Cr2SbO6 [P21] was studied in r²SCAN+U, where its density equals 5.74 g/cm³, its energy above competing phases equals 1 meV/atom and its states at Fermi level equals 0.07 per eV per atom.